TPSS run on orthorhombic Al4NAs2Sb (space group Pmm2, orthorhombic) finished: calculated electronic band gap = 0.00 eV
LDA run on cubic Mn2MoSi (space group Fm-3m, cubic), neutral manganese antisite on the silicon site, 32-atom host supercell finished: DOS within ~0.4 eV of EF = 0.610 states/eV per atom, spin polarization around the Fermi energy = 5.23 %, total spin moment per cell = 0.904 Bohr magnetons, highest spin moment of any atom = 0.826 Bohr magnetons
PBE run on orthorhombic ordered TiTa0.5Nb0.5O4 (space group Immm, orthorhombic) finished: volume = 11.4 Å3/atom
RPBE run on monoclinic ordered Ge0.5Si0.5O2(100) surface (space group P21, monoclinic), film thickness 8.8 Å finished: E_vac − E_VBM = 6.68 eV
PBEsol run on Nb3SbO10 (space group Cm) finished: formation enthalpy = -2.30 eV per atom
PBEsol run on lanthanum yttrium oxide (LaYO3), (010) film, film thickness ~8 Å, plane indexed on the ordered lattice, Sc replacing the outermost La atoms finished: mean NN distance = 2.094 Å, thickness d from the bottommost to the topmost atom = 5.899 Å, nearest-neighbor distance between a substituted site and the rest of the film = 1.968 Å
PBE run on In3Al2As2Sb3 (space group R3m), (11-20) surface, 8.9 Å film finished: mean NN distance = 2.657 Å, height difference between the highest and lowest nuclei in the film = 7.825 Å, smallest interatomic separation = 2.450 Å
r²SCAN run on tetragonal InAlCdTe4 (space group I-4, tetragonal) (remark: doubtful: it includes the strain energy of another functional's geometry) finished: mixing energy relative to CdIn2Te4 and CdAl2Te4 in the I-4 structure = -1.605 meV atom⁻¹
PBE+rVV10L run on rhombohedral ZrCaSb2(11-20) surface (space group R-3m, rhombohedral), film thickness 8.4 Å (remark: doubtful: the gap is so narrow that the bands may be crossed or inverted) finished: calculated electronic band gap = 0.07 eV
PBE run on ScIn3Ga2N6 (space group Cm) finished: harmonic mean of the directional hole effective masses = 0.329 m_e
PBE run on trigonal HgCd5S2Se4 (space group P3m1, trigonal), substitutional indium impurity at the cadmium site (site 4 of 5), 5% In-doped finished: calculated occupied-unoccupied gap = 0.000 eV
PBE run on ZrTiO4 (space group Pmn21), (100) surface, 7.8 Å film finished: electron affinity = 3.49 eV
r²SCAN run on triclinic Ga2InPSbAs (space group P1, triclinic) finished: density ρ = 5.214 g/cm^3, mean NN distance = 2.458 Å, mean interatomic distance between arsenic and its 4 nearest neighbouring atoms = 2.528 Å, mean interatomic distance between antimony and its 4 nearest neighbouring atoms = 2.674 Å
PW91 run on cubic CuCo3(111) surface (space group Pm-3m, cubic), film thickness 4.1 Å finished: net magnetization = 1.34 Bohr magnetons per atom
PBEsol run on zinc-blende cadmium selenide(110) surface (space group F-43m, cubic), film thickness 11.0 Å (remark: doubtful: it includes the strain energy of another functional's geometry) finished: γ_surf = 0.34 J m-2
LDA run on TaHfSe4, substitutional bismuth impurity at the selenium site (next to 2 Hf and 1 Ta) in a sheet, 12.5% Bi-doped (remark: doubtful) finished: work function φ = 5.13 eV
PBEsol run on ordered Hf0.5Zr0.5STe0.25Se0.75, sheet finished: mean NN distance = 2.593 Å, thickness d from the bottommost to the topmost atom = 3.536 Å, lattice parameter along the a axis = 7.348 Å, unit-cell parameter b = 12.76 Å, mean interatomic distance between selenium and its 3 nearest neighbouring atoms = 2.660 Å, mean interatomic distance between tellurium and its 3 nearest neighbouring atoms = 2.883 Å
optB88-vdW run on B5N3As2 (space group R3m) finished: DOS within ~0.4 eV of EF = 0.074 states/eV per atom
PBEsol run on orthorhombic NbTaCN (space group Pmm2, orthorhombic) finished: volume = 10.8 Å3/atom
PBE run on TiTaAl6 (space group Cmmm), under +1.5% of biaxial strain in the (001) plane ({110} on the underlying tetragonal axes) finished: DOS within ~0.4 eV of EF = 0.306 states/eV per atom
r²SCAN run on cubic AuNa3 (space group Fm-3m, cubic) finished: formation enthalpy = -0.18 eV per atom
LDA run on tetragonal Rb4HCl3(110) surface (space group P4/mmm, tetragonal), film thickness 16.1 Å finished: electron affinity = 1.35 eV
r²SCAN run on tetragonal hafnium germanate (HfGeO4) (space group I41/a, tetragonal), (001) facet, film thickness 7.9 Å finished: E_vac − E_VBM = 7.91 eV
r²SCAN+D3(BJ) run on trigonal ordered SbTe0.5Se0.5 (space group P3m1, trigonal), substitutional phosphorus impurity at the tellurium site (site 2 of 3), on 1 of 9 sublattice sites (remark: doubtful: it includes the strain energy of another functional's geometry) finished: ΔE_sub = 0.74 eV
PET-OMAD-S (machine-learned potential) run on monoclinic InLa6Mg(010) surface (space group Cm, monoclinic), film thickness 5.6 Å finished: γ_surf = 0.71 J m-2
PBEsol run on rhombohedral TaLaBa2O6 (space group R-3, rhombohedral), substitutional hafnium impurity at the tantalum site, on 1 of 4 sublattice sites finished: total spin moment per cell = 1 Bohr magnetons, highest spin moment of any atom = 0.124 Bohr magnetons
PBEsol run on 2H-copper indium oxide, neutral missing indium atom, 32-atom host supercell finished: average displacement of first-nearest-neighbor atoms away from the defect site = 0.200 Å, maximum host-atom displacement = 0.289 Å
PBE run on PbCdSTe (space group R3m) finished: lattice parameter along the a axis = 4.271 Å, lattice parameter c = 21.02 Å, density ρ = 7.190 g/cm^3, mean NN distance = 2.933 Å, smallest interatomic separation = 2.803 Å
LAK run on orthorhombic Sn2ZnO5 (space group Cmcm, orthorhombic) (remark: doubtful: it includes the strain energy of another functional's geometry) finished: formation enthalpy = -1.89 eV per atom
LDA run on tetragonal AlBN2 (space group P-4m2, tetragonal), neutral missing aluminum atom, (001)-oriented, in-plane biaxial strain of -1.2%, supercell size 64 atoms finished: total spin moment per cell = 1 Bohr magnetons, highest spin moment of any atom = 0.138 Bohr magnetons
PBE run on BeZnO2 (space group Cm) finished: volume = 9.4 Å3/atom
AM05 run on trigonal BiSnCuAu (space group P3m1, trigonal) finished: DOS within ~0.4 eV of EF = 0.393 states/eV per atom